Simulation summary

Within r2SCAN+D4, AlB₂LuO₆ (space group R3̄, #148) (biaxially strained by +2.4% in the (0001) plane, cell otherwise fixed) is found to have a computed Eg (direct) of 6.362 eV. Within PBEsol, Al₅HfNi₂ (space group I4/mmm, #139) is found to have a density of states within about 0.2 eV of the Fermi energy of 0.303 states/eV per atom.